DFT results

crystal; space group; functional; remark; result
YAuAgIn; F-43m, cubic; DFT-LDA; doubtful: it includes the strain energy of another functional's geometry; E_f -0.59 eV atom⁻¹
TiAu9; C2/m, monoclinic; DFT (PBEsol); -; density of states within about 0.4 eV of the Fermi energy 0.457 states/eV per atom